Crystal  Space group  Case  Method  Remark  Result
hexagonal Na2AuSn3  P6_3/mmc  cell and coordinates from the r²SCAN meta-GGA  r2SCAN + Boltzmann transport with a constant mean free path  not checked against measurements  orbital contribution to the transverse MR ratio (3-axis avg., B·λ = 100 T·nm) 7.3 %; orbital contribution to the transverse MR ratio (3-axis avg., B·λ = 1000 T·nm) 150 %; orbital LMR at B × MFP = 100 T nm (mean of three axes) 3.9 %; orbital LMR at B × MFP = 1000 T nm (mean of three axes) 43 %
clean RuAl(110) slab  -  surface Al atom (bonded to 6 Ru and 3 Al, and to Cl of the adsorbate; level with the adsorbate-free surface's top heavy atom) beside reacted ClF3 (split into Cl (on Al and Ru), F (on Al and Ru) and 2 × F (on Al)), coverage 1.00 × 10¹⁴ cm⁻²  RPBE ΔSCF on r2SCAN+rVV10 geometries  its lab check passed, but had no case like this; its calibration, in a metal, may not carry over; other products may be lower  binding energy Eb of the aluminum 2p3/2 level with respect to the Fermi energy after calibration to one experimental line 72.34 eV
cyclo[CCHCHCHCHCH] adsorbed on Mo/Si-terminated tetragonal MoSi2(110)  -  -  RPBE//rev-vdW-DF2  the same calculation in rev-vdW-DF2 missed its lab check  E_f (vs. CH4(g), H2(g)) 8.00 eV
Rh(O2CH) → Rh + O2CH (gas phase)  -  -  CCSD(T)//ωB97X-D3(BJ)  not checked against measurements; a ground state's spin is unsure; an atom's spin-orbit lowering may be too small  energy required to break the bond at T = 0 K 3.83 eV
Y–O bond cleavage in Y(OH)2(H2O)-OY(OH)2(H2O) (a cluster model of Y2O3) by HF in aqueous solution  -  microsolvated by 3 additional H2O, etchant at 1 M, associative route (new group binds the metal first), not the lowest identified  ωB97M-V/SMD//B3LYP-D4  this method missed its lab check; the metal has fewer neighbors than in many solids, so may react far more easily than its film; the metal may hold too few waters; ωB97M-V's barriers on metals are below measured ones; forms with a further bridge, which can be much lower, were left out  ΔG‡ at 25 °C (maximum rise in G from the reactants or any prior minimum) 40.3 kJ/mol
O_i in a-InGaZnO4 (quench rate 270 K/ps)  -  at a site where it rests at charge 0 as a peroxide ion, with O bonded to Zn at 2.02 Å, Ga at 2.06 Å, and O bonded to Ga at 1.98 Å, Zn at 2.03 Å, Fermi level at the conduction band minimum, against ½O2  hybrid DFT (HSE06)  a learned potential made the glass; not checked against measurements, and a related check on crystals missed; a single hole may be bound too weakly; one site in one model; includes a lasting rearrangement of the glass  energy required to form the defect in charge state -1 -0.55 eV
the aqueous cleavage of the Ga-N bond of [Ga(OH)3-NH2]⁻ (a cluster model of GaN in an alkali) by water  -  3 further explicit waters, in pure water, hydrolysis  PBE0-D3(BJ)/SMD//B3LYP-D4  this method missed its lab check; the metal has fewer neighbors than in many solids, so may react far more easily than its film; the metal may hold too few waters; ωB97M-V's barriers on metals are below measured ones  ΔG‡ at 25 °C (maximum rise in G from the reactants or any prior minimum) 4.1 kJ/mol; log10 of the pseudo-first-order Eyring rate constant per bond in s⁻¹ at 25 °C in pure water 12.1
orthorhombic Y3Cu4Ge4  Immm  relaxed using the r2SCAN functional, a the shortest axis and c the longest  LAK  -  ρ₀λ product along a (constant mean free path approximation) 22.3 ×10⁻¹⁶ Ω m²; (ρ₀λ)_b, constant mean free path 32.2 ×10⁻¹⁶ Ω m²; product of bulk resistivity and electron mean free path for current along c, with constant mean free path 46.1 ×10⁻¹⁶ Ω m²; resistivity times electron mean free path (same λ for all states, from the directional mean of the conductivity) 30.7 ×10⁻¹⁶ Ω m²
hydroxylated α-Al2O3(0001) surface with 15.3 bridging OH groups per nm²  -  band of the O-H stretch of hydrogen-bonded OH bonded to two Al (one mode per cell) at the reacting site before the step O-H* + O-HfCl3* → (O)2HfCl2* + HCl (earlier: HfCl4 binds at O-H and loses Cl as HCl), simulation cell of 1.4 nm²  r2SCAN+rVV10  such values missed their lab check in r2SCAN+rVV10; rough for a hydrogen-bonded group  anharmonic frequency (Morse estimate) 3402 1/cm
adsorbate-free Rh(111)  -  O atom (bonded to H and C) of intact adsorbed HCOOH, coverage 1.01 × 10¹⁴ cm⁻²  r2SCAN ΔSCF on r2SCAN+rVV10 geometries  at best metastable, as a reacted form is lower  binding energy Eb of the oxygen 1s level with respect to the Fermi energy after calibration to one experimental line 533.25 eV
amorphous indium gallium oxide with an atomic In:Ga ratio of 1:5  -  O atom (bonded to 1 In and 2 Ga; 2.92 Å from the defect) at an O vacancy (charge 0; the missing O was bonded to 3 Ga; nearest metals Ga at 1.5 Å, Ga at 1.6 Å, Ga at 2.3 Å, In at 3.1 Å and Ga at 3.4 Å)  DFT (r2SCAN)  not checked against measurements; a learned potential made the glass; with the core hole its sign may differ  initial-state ΔBE(O 1s) vs. the O mean in the defect-free film -0.48 eV; O 1s binding energy shift without final-state effects, relative to the same atom in the absence of the defect 0.10 eV
hexagonal germanium oxide  -  O-site F (F_{O}), atoms exchanged with reservoirs of the pure elements  hybrid DFT (HSE06)  not checked against measurements  formation energy with the Fermi level at midgap -0.45 eV; thermodynamically stable charge state at EF = E_VBM + Eg/2 1 e; formation energy at the VBM for charge state +1 -3.38 eV; formation energy at the VBM for charge state -1 5.28 eV